Simulation summary

Pt3PdGe2Si2 [Pm, monoclinic], arsenic dopant on a silicon site (AsSi) (next to 1 Pd and 5 Pt), 25% As substitution | rev-vdW-DF2 | average DOS within approximately ±0.4 eV of the Fermi level: 0.299 states/eV per atom
LaThIr6B4 [P6/mmm, hexagonal] | DFT (r2SCAN) | average DOS within approximately ±0.4 eV of the Fermi level: 0.338 states/eV per atom | largest normal-mode wavenumber at the simulation cell's Brillouin-zone center: 671.1 cm-1
W3CrMo2N6 [R3, rhombohedral] | DFT-PBE | average DOS within approximately ±0.4 eV of the Fermi level: 0.536 states/eV per atom
HfTaN2 [P-6, hexagonal] | DFT (r2SCAN) | average DOS within approximately ±0.4 eV of the Fermi level: 0.333 states/eV per atom
shandite-type Rh3Pb2Se2, sulfur dopant on a selenium site (SSe), 1/8 substitution | DFT-PBEsol | average DOS within approximately ±0.4 eV of the Fermi level: 0.483 states/eV per atom
Hf2SiAs3 [P-4m2, tetragonal], lead dopant on an arsenic site (PbAs) (8-fold site), 1/12 substitution | revTPSS | average DOS within approximately ±0.4 eV of the Fermi level: 0.304 states/eV per atom
PtHgIn [P3m1, trigonal], cadmium dopant on an indium site (CdIn) (site 3 of 3), 1/12 substitution | optB86b-vdW | average DOS within approximately ±0.4 eV of the Fermi level: 0.386 states/eV per atom
RhPt [R-3m, rhombohedral], nickel dopant on a platinum site (NiPt), 25% Ni substitution | DFT-PBEsol | average DOS within approximately ±0.4 eV of the Fermi level: 1.480 states/eV per atom | spin polarization around the Fermi energy: -10.28 % | highest spin magnetic moment among all atomic sites: 0.931 μ_B